CaReO4 (P2_1/c, no. 14) / r²SCAN / density ρ 6.00 g/cc / formation energy with respect to competing phases 13 meV per atom / energy of cohesion 5.85 eV atom⁻¹
TlYS2 (R-3m, no. 166) / r2SCAN+rVV10 / density ρ 5.76 g/cc / formation energy with respect to competing phases -38 meV per atom / energy of cohesion 4.95 eV atom⁻¹
AgBi9Nb4W4O36 (Pm, no. 6) / r²SCAN / density ρ 8.20 g/cc / energy of cohesion 5.42 eV atom⁻¹
V2SiO4 (Fd-3m, no. 227) / r²SCAN / density ρ 4.66 g/cc / formation energy with respect to competing phases -14 meV per atom / energy of cohesion 6.23 eV atom⁻¹
BaYPd2 (Pmmn, no. 59) / r²SCAN / density ρ 6.74 g/cc / formation energy with respect to competing phases 43 meV per atom / energy of cohesion 4.30 eV atom⁻¹ / electronic density of states at the Fermi level N(EF) 0.67 per eV per atom
Mg2RhAgSb2 (I-42d, no. 122) / r2SCAN+rVV10 / density ρ 6.60 g/cc / formation energy with respect to competing phases 40 meV per atom / energy of cohesion 3.45 eV atom⁻¹ / electronic density of states at the Fermi level N(EF) 0.42 per eV per atom
Mo2Au2CO2 (R-3m, no. 166) / GGA-PBEsol / density ρ 11.56 g/cc / formation energy with respect to competing phases 47 meV per atom / electronic density of states at the Fermi level N(EF) 0.17 per eV per atom
Tl2UO4 (Pbam), no spin / r²SCAN / density ρ 8.90 g/cc / energy of cohesion 5.25 eV atom⁻¹
PbBiAl2O5F (P4_2/m, no. 84) / r²SCAN / density ρ 7.27 g/cc / formation energy with respect to competing phases 88 meV per atom / energy of cohesion 5.16 eV atom⁻¹
Ti2InN (P-3m1, no. 164) / r²SCAN / density ρ 6.42 g/cc / formation energy with respect to competing phases 80 meV per atom / energy of cohesion 5.27 eV atom⁻¹ / electronic density of states at the Fermi level N(EF) 0.65 per eV per atom; vs measured: Ti2InN (P63/mmc): density = 6.54 g/cm³ (theoretical density from lattice parameters)
rock-salt terbium phosphide / r²SCAN / density ρ 6.82 g/cc / formation energy with respect to competing phases -268 meV per atom / electronic density of states at the Fermi level N(EF) 0.08 per eV per atom
KB4CN3 (Cmcm, no. 63) / r²SCAN / density ρ 1.86 g/cc / formation energy with respect to competing phases 10 meV per atom / energy of cohesion 6.30 eV atom⁻¹